{"formula": "C12H13N5O5", "sg": "P21", "xc": "r²SCAN+rVV10", "nearest-neighbour H–O distance [Å]": 0.97, "nearest-neighbour H–N distance [Å]": 1.01, "nearest-neighbour C–H distance [Å]": 1.08, "nearest-neighbour C–O distance [Å]": 1.27, "nearest-neighbour C–N distance [Å]": 1.31, "minimum C–C interatomic distance [Å]": 1.39}
{"formula": "VSnCs2Cl6", "sg": "Fm-3m", "xc": "r²SCAN+U+rVV10", "nearest-neighbour V–Cl distance [Å]": 2.49, "nearest-neighbour Sn–Cl distance [Å]": 2.77, "nearest-neighbour Cs–Cl distance [Å]": 3.73}
{"formula": "SnCu2TlCl8", "sg": "P-1", "xc": "r²SCAN+rVV10", "nearest-neighbour Cu–Cl distance [Å]": 2.22, "nearest-neighbour Sn–Cl distance [Å]": 2.39, "nearest-neighbour Tl–Cl distance [Å]": 3.16}
{"formula": "Rb2ScInBr6", "sg": "R-3", "xc": "r²SCAN+rVV10", "nearest-neighbour Sc–Br distance [Å]": 2.65, "nearest-neighbour In–Br distance [Å]": 3.16, "nearest-neighbour Rb–Br distance [Å]": 3.42}